First-principles data

Within HSE06, a (0001) film of V (about 11 Å thick, with Mn for the outermost V) is found to have a density of states within about 0.2 eV of the Fermi level of 0.878 states/eV per atom.
Within sX-LDA, a (11-20) slab of B2PSb (R3m, no. 160) (film thickness 5.2 Å) is found to have a calculated band gap of 0.0 eV.
Within r2SCAN, O at the P position (O_P) (next to 3 Al and 1 In) in ordered In0.25Al0.75P0.5As0.5 (Cm, no. 8) (1 of 8 replaced) is found to have a substitution energy of -1.5 eV.
Y at the Hf position (Y_Hf) in intermetallic ScHfZr2 (P4/mmm, no. 123) (1 of 8 replaced) was studied in mBEEF (remark: doubtful: it includes the strain energy of another functional's geometry), where its substitution energy equals 0.2 eV.